Calculated properties

Calculations on the reaction AlI3* → AlI2* + I* on Al-terminated θ-CuAl2(001) precovered with 8.2 Cl per nm² (1.46 nm² cell) with harmonic transition-state theory on optB88-vdW//rev-vdW-DF2 (remark: the same calculation in rev-vdW-DF2 missed its lab check on clean surfaces' barriers; the surface itself rearranges; the layer rearranges into a higher form than its reference, and a lower one may exist; any barrier to entering the layer is left out; may be too fast, as any rise to the separated fragments isn't counted) yield a base-10 logarithm of the reaction probability per incident gas molecule at 300 °C, if not blocked by the layer of -2.8.
With r2SCAN ΔSCF on HSE06 geometries, we obtain for an N atom (bonded to 3 Si at 1.66 to 1.83 Å; 3.4 Å from the defect's centre; 2.5 Å into the amorphous Si3N4 from the interface) at an N vacancy (charge +1; 3.2 Å into the amorphous Si3N4 from the interface) in a stack of Si$_{3}$N$_{4}$/Si(001) (remark: atoms' shifts narrowly missed their lab check; one small model of the interface) a ΔBE (N 1s, same atom, with defect minus without) of 0.98 eV.
Calculations on the (Se$_{Si}$ + As$_{Si}$) complex in diamond cubic Si (charge 0, spin 1/2, about C3v symmetry, nucleus: Si with 4 Si at 2.34 to 2.36 Å, 5.8 Å from the atom with the most spin, mean of 3 alike) with HSE06 hybrid DFT (remark: probably depends on the cell's size; the isotropic part lacks core polarization) yield a smallest-magnitude principal value of the ²⁹Si hyperfine tensor of -17.7 MHz, an intermediate-magnitude principal value of the ²⁹Si hyperfine tensor of -17.8 MHz and a ²⁹Si A-tensor eigenvalue of greatest magnitude of -18.9 MHz.
With ωB97X-D3(BJ), we obtain for the gas-phase ligand exchange MoOF4 + Al(N(CH3)2)3 → MoO(N(CH3)2)F3 + Al(N(CH3)2)2F a Mo-N bond length in the first product (bond formed by the reaction) of 1.87 angstrom, a Mayer bond order of the new Mo-N bond in the first product of 1.21, a first product's Hirshfeld charge on molybdenum of 0.99 e, a new Al–F bond length in the second product of 1.66 angstrom, an Al-F Mayer BO (bond formed, product 2) of 1.05 and a Hirshfeld atomic charge of Al in the second reaction product of 0.64 e.
With binary-encounter-Bethe (BEB) theory on G0W0 levels//ωB97X-D3(BJ), we obtain for gaseous ZnEt2(SMe2) (name: (dimethyl sulfide)diethylzinc) (remark: this method missed its lab check) a maximum total electron ionization cross section σ$_{max}$ of 25.4 Å².
Calculations on an O atom (neighbours Ga at 1.87 Å (which has 4 O), Ga at 1.91 Å (3 O), Ga at 1.95 Å (5 O); 3.55 Å from the defect) at an O vacancy (charge 0; the missing O was bonded to 4 Ga; nearest metals Ga at 2.0 Å, Ga at 2.1 Å, Ga at 2.3 Å, Ga at 2.3 Å and Ga at 3.1 Å) in Ga$_{2}$O$_{3}$ in the amorphous phase with r2SCAN meta-GGA (remark: such values missed their lab check; a learned potential made the glass) yield a ¹⁷O quadrupolar coupling constant C_Q of 5.48 MHz and a η$_{Q}$ of 0.54.
Calculations on the (Be$_{i}$ + Fe$_{Ga}$) complex in wurtzite GaN (space group P6$_{3}$mc) (charge 0, Cs symmetry, local vibrational mode: the highest of 4 found about its light atoms) with r2SCAN meta-GGA yield a KE(defect Be)/KE(mode) of 0.66, a normalized kinetic energy distribution (KED) weight in the mode for a neighboring N atom 1.60 Å away from the defect's Be of 0.19, a normalized kinetic energy distribution (KED) weight in the mode for a neighboring N atom 1.62 Å away from the defect's Be of 0.13 and a polar angle θ of the displacement relative to c (defect Be) of 29 degrees.
With ωB97M-V/SMD//B3LYP-D4, we obtain for the wet chemical oxidation of the Si-Ge bond in SiGe (cluster model SiH$_{2}$(GeH$_{3}$)-GeH$_{3}$) by aqueous Br$_{2}$ (single-step oxidation in 1 M etchant, 3 extra water molecules treated explicitly) (remark: this method missed its lab check; the change with temperature is unreliable; ωB97M-V's barriers for Ge and SiGe are far above those from measured etch rates) a largest free energy barrier at 80 °C measured from the reactants or any preceding minimum of 115.0 kJ/mol and a decadic logarithm of the Eyring–Polanyi rate per bond in s⁻¹ at 80 °C with etchant at 1 mol dm⁻³ of -4.1.
With LDA on r2SCAN+rVV10 geometries, we obtain for a shorted ZrO$_{2}$ FeCAP (Pca21 phase, (001) orientation) with WSi$_{2}$(110) on both sides (8 cation planes thick, tetragonal WSi2 strained to fit the film, abrupt single-domain model, polarization counted from cubic fluorite) (remark: the same calculation in r2SCAN+rVV10 missed its lab check; the electrode is strained by up to 7.2%; includes any change in the interface's bonding) an electron barrier change ΔΦ$_{n}$ upon polarization switching (away from the electrode minus toward it) of -1.00 eV.
Calculations on the removal of one surface atom as WO2F2(g) on initially bare monoclinic WO3(001), after adsorbing 2.8 HF per nm² (1.08 nm² cell) with RPBE//r2SCAN+rVV10 (remark: not checked against measurements; an upper bound) yield an E$_{rem}$, lowest value among the sites found, any ligands sourced from the surface of 1.18 eV.
Calculations on HCOO adsorbed on the Rh (100) facet with rev-vdW-DF2 yield a minimum adsorbate–surface O–Rh distance of 2.08 angstrom, a r(O–C) within the adsorbate of 1.26 angstrom and a r(C–H) within the adsorbate of 1.11 angstrom.
With RPBE on r2SCAN geometries, we obtain for amorphous Ru$_{50}$Ti$_{50}$ with one Ti atom replaced by In (unweighted average over sites) (remark: not checked against measurements; a learned potential made the glass; only 1 site gave a value) a ΔE$_{sub}$, reference: bulk In, bulk Ti of 1.12 eV.
Calculations on tetragonal (P42/nmc) Hf0.5Zr0.5O2 with La on 6.25% of the cation sites and W on 3.12% of the cation sites (stress-free, one quasi-random Zr15Hf14La2WO64 cell) with HSE06 on r2SCAN+rVV10 geometries (remark: not checked against measurements) yield a highest occupied level relative to that of the polar Pca2_1 phase, aligned at the anions of -0.08 eV and a conduction band minimum relative to that of the polar Pca21 phase (aligned at the anions) of 0.21 eV.
With HSE06 hybrid DFT, we obtain for a P$_{Ga}$ center in monoclinic gallium aluminum nitride GaAl$_{7}$N$_{8}$ (space group Cm) (ordered alloy, chemical potentials referenced to the elemental phases) (remark: not checked against measurements) a ΔE$_{f}$(q = -2) with the Fermi energy at the VBM of 13.28 eV.
With LAK ΔSCF on r2SCAN geometries, we obtain for a Ga atom (with a share of the trapped electrons; neighbours O at 1.82, 1.88 and 1.94 Å; nearest metal Ga at 2.48 Å; 1.45 Å from the defect) at an O vacancy (charge 0; the missing O was bonded to 3 Ga; nearest metals Ga at 1.5 Å, Ga at 1.5 Å, Ga at 3.4 Å, Ga at 3.7 Å and Ga at 3.7 Å) in amorphous In-Ga mixed oxide with a molar In-to-Ga ratio of 1:5 (remark: not checked against measurements; a learned potential made the glass; includes a lasting rearrangement of the glass) a ΔBE(Ga 2p) relative to the Ga mean in the defect-free film of -0.97 eV.
Calculations on the reaction cyclo[C(CH3)(SiCl)CHCHCHCH]* → (MeCp)* + SiCl* on Si-terminated PtSi(011) (axes b < a < c) with r2SCAN+rVV10//rev-vdW-DF2 (remark: the same calculation in rev-vdW-DF2 missed its lab check; the surface itself rearranges) yield an activation energy from the adsorbed reactant of 0.64 eV.
With binary-encounter-Bethe (BEB) theory on G0W0 levels//ωB97X-D3(BJ), we obtain for gaseous GaCl2(OMe) (name: dichloro(methoxo)gallium) (remark: not checked against measurements) an electron energy at the peak of the ionisation cross section of 78 eV.
With LAK on r2SCAN geometries, we obtain for an O atom (bonded to 4 In at 2.12 to 2.36 Å) in amorphous In-Ga oxide (In:Ga = 2:1) (defect-free, quenched sample 7) (remark: such values missed their lab check; a learned potential made the glass) a ¹⁷O quadrupolar coupling constant C_Q of 2.32 MHz.
Calculations on InN (P63mc) with O on 6.25% of the N sites (2.0×10²¹ cm⁻³) (periodic array of neutral dopants, at the undoped r2SCAN lattice, no spin-orbit coupling) with LAK on r2SCAN geometries (remark: not checked against measurements) yield an energy shift of the top of the valence band on doping, with the cores of the host atoms lined up of -0.072 eV, an unfolded spectral weight of the valence band maximum of 88 %, an O-projected weight of the valence-band edge of 0.5 %, a doping-induced conduction band edge shift (aligned at the host cores) of -0.260 eV, an unfolded weight at the conduction band edge E$_{c}$ of 96 % and an O share of the CB edge of 2.4 %.
With harmonic transition-state theory on RPBE//rev-vdW-DF2, we obtain for the surface dissociation step Hf(NH)F3* + * → HfNF3* + H* on Hf/N-terminated HfN(100) (remark: the barrier may be too low, as DFT didn't follow the whole path) a log10(k$_{f}$/s⁻¹) at 200 °C of 1.4, a log10(k$_{f}$/s⁻¹) at 300 °C of 3.5, a log10(k$_{f}$/s⁻¹) at 400 °C of 5.0 and a base-10 logarithm of the per-site reverse rate constant in s⁻¹ at 300 °C and unit coverages of 3.7.
With rev-vdW-DF2, we obtain for the transition state for diffusion of N into the Si/Ti-terminated C54-TiSi2(131) surface (axes a < b < c, 1.4 N atoms/nm², between its most stable site on the surface and that up to 2.15 Å deep) a lower of the two N vibrational frequencies perpendicular to the path (host atoms fixed) of 341 1/cm and a higher frequency of the two N modes orthogonal to the reaction coordinate in a rigid host of 720 1/cm.
Calculations on polar orthorhombic (Pca21) Hf$_{0.5}$Zr$_{0.5}$O$_{2}$ with Sn on 6.25% of the cation sites ((111)-oriented film at +2% biaxial strain, single Hf$_{15}$Zr$_{15}$Sn$_{2}$O$_{64}$ special quasirandom structure) with r2SCAN+rVV10 (remark: not checked against measurements) yield an average clamped static dielectric constant of 25.1, a static dielectric constant perpendicular to the film plane at constant strain of 23.3, an ε$_{∞}$ (mean) of 4.85, a static dielectric constant along the long a axis at fixed strain of 20.1, a strain-clamped static dielectric constant ε$_{bb}$ of 27.0 and a static k value along the polar c axis at fixed strain of 28.1.
With r2SCAN+rVV10, we obtain for W_4 on hydroxylated α-Al$_{2}$O$_{3}$(0001) (15.3 bridging OH nm⁻²) (lowest-energy geometry found, no chemical reaction with the support) (remark: this method missed its lab check; may include a change of the surface itself; the intact adatom is only metastable; rests on an intact structure that is metastable against reacting with the surface) a −E$_{form}$ per atom of the adsorbed cluster, relative to isolated adatoms (positive = stable) of 3.20 eV and a dissociation energy for loss of one atom as an isolated adatom of 4.84 eV.
Calculations on a Cd$_{Si}$ center in tetragonal molybdenum silicide MoSi$_{2}$ (space group I4/mmm) with RPBE on r2SCAN geometries (remark: not checked against measurements; may not be converged with the cell's size) yield a solution energy of Cd relative to bulk Cd and bulk Si of 2.70 eV.
With HSE06 band edges on the r2SCAN+rVV10 line-up, we obtain for a ferroelectric o-phase (Pca21) Hf$_{0.5}$Zr$_{0.5}$O$_{2}$ (001) layer between two grounded Ti-terminated TiN (111) contacts (ordered alloy slab spanning 8 cation planes, NaCl-structure TiN constrained to the film's in-plane lattice, one domain, abrupt interfaces, 1/2 extra hydrogen per outermost cation at the top interface, P referenced to cubic fluorite and pointing away from that interface) (remark: this method missed its lab check; the film became distorted at an interface) an electron barrier height for polarization directed away from the interface of 1.43 eV, an electron barrier Φ$_{e}$ at the interface with positive bound polarization charge of 0.83 eV, a hole Schottky barrier height with polarization pointing away from the interface of 4.31 eV and a φ$_{Bp}$ at the interface where P points from the film into the electrode of 4.91 eV.
Calculations on an In atom (bonded to 6 O; 3.71 Å from the defect) at an O vacancy (charge +2; the missing O was bonded to 3 In and 1 Ga; nearest metals In at 2.2 Å, Ga at 2.2 Å, In at 2.3 Å, In at 2.5 Å and In at 3.3 Å) in amorphous In-Ga mixed oxide with a molar In-to-Ga ratio of 3:1 with HSE06 on r2SCAN geometries (remark: such values missed their lab check, which had only other elements; a learned potential made the glass; the structure isn't a minimum in HSE06) yield a ¹¹⁵In NQCC (C_Q) of 197 MHz.
With LAK on r2SCAN geometries, we obtain for an O atom (bonded to 2 Ga and 1 Zn; 3.11 Å from the defect) at an O vacancy (charge 0; the missing O was bonded to 2 Ga and 1 Zn; nearest metals Ga at 1.4 Å, Zn at 1.7 Å, Ga at 1.8 Å, Zn at 3.3 Å and Ga at 3.5 Å) in amorphous Ga-Zn mixed oxide with a molar Ga-to-Zn ratio of 2:1 (remark: such values missed their lab check; a learned potential made the glass) a ¹⁷O quadrupolar coupling constant C_Q of 4.72 MHz.
With r2SCAN meta-GGA, we obtain for CdTe (space group F-43m) (in biaxial tension in (111), equal strains in the plane, free along its normal) (remark: on a k-mesh that may miss the band edges) a calculated band gap at 0% biaxial strain of 1.16 eV, a calculated band gap at 0.8% biaxial strain of 1.08 eV, a calculated band gap at 2% biaxial strain of 0.98 eV, a calculated band gap at 4% biaxial strain of 0.85 eV, a calculated band gap at 6% biaxial strain of 0.77 eV and a calculated band gap at 8% biaxial strain of 0.74 eV.
Calculations on the band of the symmetric B-H stretch of BH2 bonded to two Si (one mode per cell) at the reacting site after the step B2H6(g) → BH3* + BH3(g) (at the two atoms of one dimer (bare Si and bare Si)) on Si$_{0.25}$Ge$_{0.75}$(001)-2×1:H (termination intact outside the reaction site) (A$_{cell}$ = 2.5 nm²) with DFT (PBEsol) (remark: the product may have lower forms) yield a harmonic vibrational wavenumber ν̃ of 2453 1/cm.
Calculations on a Zn atom (bonded to 4 O; 3.87 Å from the defect) at an O vacancy (charge 0; the missing O was bonded to 4 Zn; nearest metals Zn at 1.5 Å, Zn at 1.7 Å, Zn at 2.4 Å, Zn at 2.9 Å and Zn at 3.0 Å) in amorphous Ga-Zn oxide (Ga:Zn = 1:5) with r2SCAN meta-GGA (remark: such values missed their lab check; a learned potential made the glass; includes a lasting rearrangement of the glass) yield a QCC C_Q for Zn-67 of -26.5 MHz and a η$_{Q}$ of 0.56.
Calculations on the gas-phase protolysis NiCl2 + (CH3)3CNH2 → Ni((CH3)3CNH)Cl + HCl with ωB97X-D3(BJ) yield a 298 K reaction entropy at 1 bar of -4.0 J/(mol K) and a zero-point vibrational energy contribution to the heat of reaction of -14.1 kJ/mol.
With r2SCAN+rVV10, we obtain for Nb on In's site in free-standing monolayer InSe (remark: a lower bound, as the guest's own compounds aren't counted; not checked against measurements) a formation energy of the neutral defect under In-rich conditions, with μ_Nb referenced to bcc Nb of 1.69 eV and a formation energy of the neutral defect under Se-rich conditions, with μ_Nb referenced to bcc Nb of 0.49 eV.